| formula | space group | system | functional | calculated band gap [eV] |
|---|---|---|---|---|
| double perovskite barium iron molybdenum oxide | - | -2.4% (110) biaxial strain, out-of-plane dimension fixed | DFT-PBEsol | 0.00 |
| PuGe3 | P4/mmm | - | HISS | 0.00 |